{"compound": "rock-salt BaO", "space_group": "Fm-3m", "method": "GLLB-SC", "electron effective mass [m_e]": 0.53, "experimental value": "BaO (phase not stated): electron mass = 0.59 m_e (600 K, Hall mobility)"}
{"compound": "C8H6I2N2", "space_group": "Pca21", "method": "r2SCAN+D3(BJ)", "density [g/cm³]": 2.691, "mean distance to the nearest neighbour [Å]": 1.283, "lattice constant a [Å]": 13.99, "lattice constant b [Å]": 6.204, "lattice constant c [Å]": 10.92, "mean distance from the I site to its first shell of neighbours [Å]": 2.098}